{"compound": "amorphous HfO₂ surface with an OH density of 6.7 nm⁻²", "system": "reaction HfCl4 → HfCl3* + Cl* at a full inhibitor layer of benzoic acid (bound by PhCOOH + OH* → C7H5O2* + H2O; 5.0 per nm²), 1.19 nm² cell", "method": "optB88-vdW//r2SCAN+rVV10", "remark": "not checked against measurements; a higher saddle may lie on the way; one patch of a glass that a learned potential made", "transition-state energy (relative to the separated reactants) [eV]": 2.30, "activation barrier (from the adsorbed state) [eV]": 2.86, "shift of the transition-state energy by the inhibitor (inhibited less uninhibited surface, each at its best site) [eV]": 4.30}
{"compound": "bare (100) face of TiN", "system": "reaction InMe3 → C3H8In* + H* (by C-H scission, on the surface's metal atoms; InMe3 = trimethylindium) at a full inhibitor layer of butanethiol (bound by BuSH → C4H9S* + ½ H2; 5.6 per nm²), less one molecule per cell,, 1.78 nm² cell, gas at 10 Pa", "method": "transition-state theory on optB88-vdW//r2SCAN+rVV10", "remark": "not checked against measurements; from a constrained structure, not a true saddle; its electronic state is in doubt; the final products' energy is unknown; the reference layer relaxed to a lower form; with estimated vibrations", "log10 of the net rate per site in s⁻¹, ignoring competing reactions (150 °C)": -26.2, "log10 of the net rate per site in s⁻¹, ignoring competing reactions (250 °C)": -21.5, "log10 of the net rate per site in s⁻¹, ignoring competing reactions (350 °C)": -18.3}
{"compound": "bare Cu(111) surface", "system": "reaction Ru(dmpd)2 → C14H21Ru* + H* (by C-H scission; Ru(dmpd)2 = bis(2,4-dimethylpentadienyl)ruthenium) at a full inhibitor layer of butanethiol (bound by BuSH → C4H9S* + ½ H2; 6.1 per nm²), 1.48 nm² cell", "method": "rev-vdW-DF2//r2SCAN+rVV10", "remark": "not checked against measurements; a surface atom is drawn up, over an unknown barrier; from a constrained structure, not a true saddle", "transition-state energy (relative to the separated reactants) [eV]": 4.64, "activation barrier (from the adsorbed state) [eV]": 5.02, "shift of the transition-state energy by the inhibitor (inhibited less uninhibited surface, each at its best site) [eV]": 4.22}
{"compound": "amorphous SiO₂ surface with an OH density of 4.1 nm⁻²", "system": "HfCl4 adsorbed on a full inhibitor layer of benzoic acid (bound by PhCOOH + OH* → C7H5O2* + H2O; 3.4 per nm²), less one molecule per cell,, 1.45 nm² cell, gas at 10 Pa", "method": "transition-state theory on HSE06-D3(BJ)//r2SCAN+rVV10", "remark": "not checked against measurements; one patch of a glass that a learned potential made; the slab has a lower form; with estimated vibrations", "log10 of the equilibrium fractional coverage by the intact molecule, ignoring reactions (250 °C)": 0.0}
{"compound": "Ru(0001), with a quarter layer of O in hcp hollows (2×2)", "system": "reaction [C4H9S]* + MoO2Cl2 → Cl* + [C4H9S]MoO2Cl at a full inhibitor layer of butanethiol (bound by BuSH → C4H9S* + ½ H2; 5.7 per nm²), 1.76 nm² cell, gas at 10 Pa", "method": "transition-state theory on rev-vdW-DF2//r2SCAN+rVV10", "remark": "not checked against measurements; from a constrained structure, not a true saddle; the top may be a constrained point on the way into the layer; with estimated vibrations", "log10 of the net rate per site in s⁻¹, ignoring competing reactions (250 °C)": -21.0, "log10 of the net rate per site in s⁻¹, ignoring competing reactions (400 °C)": -16.3, "log10 of the net rate per site in s⁻¹, ignoring competing reactions (550 °C)": -13.2}
{"compound": "bare WC(0001), W termination", "system": "reaction Hf(NEtMe)4 → Hf(NEtMe)3* + NEtMe* (Hf(NEtMe)4 = tetrakis(ethylmethylamido)hafnium), 0.88 nm² cell", "method": "r2SCAN+rVV10", "remark": "crowded by its periodic images", "Hf-N distance at the transition state (a bond that the reaction breaks) [Å]": 2.58, "lower bound on the transition state's imaginary frequency [cm-1]": 185}
{"compound": "bare W(110) surface", "system": "reaction C11H26NSi* → C8H17* + C3H9NSi* at a full inhibitor layer of (dimethylamino)dimethyl(octyl)silane (bound by SiMe2(nOct)(NMe2) → SiC11H26N* + CH3*; 1.3 per nm²), 1.48 nm² cell", "method": "transition-state theory on r2SCAN+rVV10", "remark": "this method missed its lab check on layers' densities and losses; an unconfirmed saddle; the products may lie far above their lowest places; the saddle may be that of another motion; with estimated vibrations", "log10 of the reverse rate constant in s⁻¹ (250 °C)": 5.8}
{"compound": "β-Si₃N₄(0001) slab with coverages of 6.0 nm⁻² for Si-H and 6.0 nm⁻² for NH", "system": "reaction N-H* + Ru(dmbd)(CO)3 → N-Ru(CO)3(dmbd·H)* (Ru(dmbd)(CO)3 = tricarbonyl(2,3-dimethylbutadiene)ruthenium), 1.50 nm² cell, gas at 10 Pa", "method": "transition-state theory on r2SCAN+rVV10", "remark": "this method missed its lab check on sticking probabilities; a lower path may exist; with estimated vibrations", "log10 of the net rate per site in s⁻¹, ignoring competing reactions (150 °C)": -31.8, "log10 of the net rate per site in s⁻¹, ignoring competing reactions (250 °C)": -25.9, "log10 of the net rate per site in s⁻¹, ignoring competing reactions (350 °C)": -21.9, "log10 of the net rate per site in s⁻¹, ignoring competing reactions (450 °C)": -18.9}
{"compound": "amorphous Al₂O₃ surface with an OH density of 7.2 nm⁻²", "system": "bis(acetylacetonato)dioxomolybdenum adsorbed on a full inhibitor layer of acetic acid (bound by AcOH + OH* → C2H3O2* + H2O; 5.4 per nm²), less one molecule per cell,, 1.11 nm² cell, gas at 10 Pa", "method": "transition-state theory on optB88-vdW//r2SCAN+rVV10", "remark": "not checked against measurements; one patch of a glass that a learned potential made; the reference layer relaxed to a lower form; the slab has a lower form; with estimated vibrations", "log10 of the equilibrium fractional coverage by the intact molecule, ignoring reactions (250 °C)": -1.6}